{"formula": "AuAlZn", "sg": "P4/mmm, tetragonal", "case": "2 + 2 superlattice", "xc": "r²SCAN", "mass density [g/cm3]": 8.842, "mean NN distance [angstrom]": 2.585, "unit-cell parameter a [angstrom]": 4.282, "unit cell dimension c [angstrom]": 11.85, "Al–neighbour distance averaged over the 4 closest atoms [angstrom]": 2.589, "Zn–neighbour distance averaged over the 4 closest atoms [angstrom]": 2.619}
{"formula": "SnGeTe2", "case": "free-standing 2D crystal", "xc": "HSE", "remark": "doubtful", "E_vac − E_CBM [eV]": 4.33}
{"formula": "MoCo4Pt", "sg": "F-43m, cubic", "xc": "r2SCAN+rVV10", "remark": "doubtful", "density of states within about 0.4 eV of the Fermi energy [states/eV per atom]": 1.072, "spin polarization ratio near the Fermi energy [%]": -48.82, "maximum site-projected spin moment [μ_B]": 1.891}
{"formula": "TaNbCr4", "sg": "F-43m, cubic", "xc": "SevenNet-l3i5 (machine-learned potential)", "E_form [eV/atom]": -0.14}
{"formula": "Nb4MoCo3", "sg": "P4/mmm, tetragonal", "xc": "r²SCAN", "remark": "doubtful: it includes the strain energy of another functional's geometry", "E_form [eV/atom]": 0.06}
{"formula": "Mo2IrCo", "sg": "P4/mmm", "xc": "LDA", "remark": "doubtful: it includes the strain energy of another functional's geometry", "E_form [eV/atom]": -0.15}
{"formula": "PdPt2NiSiGe", "sg": "P3m1, trigonal", "case": "3 + 3 superlattice", "xc": "MACE-MPA-0 (machine-learned potential)", "atomic volume [Å^3/atom]": 14.9}
{"formula": "KRbBr2F2", "sg": "Cmme, orthorhombic", "case": "2 + 2 superlattice", "xc": "PET-MAD-S 1.6+D3(BJ) (machine-learned potential)", "K_0 [GPa]": 25}
{"formula": "Pd2AlCu", "sg": "Pmma, orthorhombic", "case": "4 + 4 superlattice", "xc": "r²SCAN", "Al–neighbour distance averaged over the 8 closest atoms [angstrom]": 2.613}
{"formula": "CsRbAgCuTe2", "sg": "P3m1, trigonal", "case": "1 + 1 superlattice", "xc": "PET-MAD-S 1.6 (machine-learned potential)", "Hill-averaged shear modulus G_H [GPa]": 16.23, "Young's modulus (Voigt–Reuss–Hill average) [GPa]": 40.60, "highest zone-center phonon frequency of the computed cell [cm-1]": 165.4, "Poisson's ratio ν_H in the Hill approximation": 0.251, "isotropic aggregate V_P [km s⁻¹]": 3.066, "S-wave velocity of the polycrystalline material [km s⁻¹]": 1.768}
{"formula": "MgAgP", "sg": "P4/nmm, tetragonal", "xc": "AM05", "remark": "doubtful: it includes the strain energy of another functional's geometry", "E_form [eV/atom]": -0.29}
{"formula": "hexagonal V2N", "xc": "PET-OMat-S (machine-learned potential)", "atomic volume [Å^3/atom]": 10.6}